crystal & space group & case & method & remark & result \\
\hline
ZrIBr & Pnnm & no spin & r2SCAN & - & formation energy -1.24 eV per atom \\
LaFeC & P4$_2$/mmc & - & r2SCAN & - & theoretical band gap 0.00 eV \\
ZnInAsTe & R3m & - & r2SCAN+rVV10 & - & density 5.64 g/cm³; energy above competing phases 10 meV/atom; cohesive energy 2.91 eV/atom \\
PtZr$_4$N$_3$ & P6$_3$/mmc & - & r2SCAN & - & volume 13.9 Å³ per atom \\
K2CdZnP2 & Pmm2 & - & r2SCAN+rVV10 & - & shear modulus 25 GPa; Young's modulus 62 GPa \\
Bi$_2$P$_3$N$_7$ & P$\bar{4}$2$_1$m & temperature: 300 & r2SCAN & - & lattice thermal conductivity in its best direction at 300 K by the Boltzmann equation in r2SCAN 4.15 W/(m K); mean lattice thermal conductivity with one isotope of each element at 300 K by the Boltzmann equation in r2SCAN 3.62 W/(m K); share of the heat-carrying phonons' scattering that is by four-phonon collisions at 300 K by the Boltzmann equation in r2SCAN 8.8 %; free path beyond which half of the heat is carried at 300 K by the Boltzmann equation in r2SCAN 6.1 nm; lattice thermal conductivity along a at 300 K by the Boltzmann equation in r2SCAN 4.15 W/(m K); lattice thermal conductivity along b at 300 K by the Boltzmann equation in r2SCAN 4.15 W/(m K) \\
Pt$_2$TiO$_6$ & P4$_2$/mnm & (210) surface plane & r2SCAN+U & may be polar & surface energy 1.76 J/m² \\
Fe$_2$ZnGa$_4$Ge & Pnnm & - & r2SCAN & - & shear modulus 72 GPa; Young's modulus 179 GPa \\
Li$_2$VO$_3$ & C2/c & - & a learned potential, at 300 K with vibrations, on a structure that the potential relaxed and DFT didn't & - & volume at 300 K with vibrations by a learned potential 10.11 Å³ per atom \\
Pd$_2$Pt & C2/m & (13$\bar{1}$) surface plane & r2SCAN+rVV10 & - & work function 5.46 eV \\
Sc$_2$Cd$_2$O & P4/nmm & - & r2SCAN+rVV10 & the magnetic order is undecided & largest atomic moment 0.17 μB; magnetisation 0.03 T; size of the spin polarisation at Fermi level 23 %; lead of parallel spins over the best other order 0.0 meV per magnetic atom \\
SnGe7B24 & Cm & gap: HSE06, wavelength: 589, thickness: 500 & r2SCAN with independent particles and HSE06's gap, at long wavelengths & - & long-wave refractive index by independent particles 3.21; long-wave birefringence by independent particles 0.404 \\
ScBeSi & P63/mmc & (10-12) surface & r2SCAN & - & surface energy 1.66 J/m² \\
Ta$_5$Se$_8$ & R3m & - & Meep, on r2SCAN+rVV10 with the gap of HSE06 & - & contrast of the mask's dense lines 96.6 %; mask's difference in best focus between two pitches 5.4 nm \\
Ba$_2$NiUO$_6$ & Fm$\bar{3}$m & - & r2SCAN+U, with HSE06's ε∞ & - & static dielectric constant 16.3 \\
BaCo(SO$_4$)$_2$ & P$\bar{3}$ & - & r2SCAN+U & - & formation energy -2.04 eV per atom \\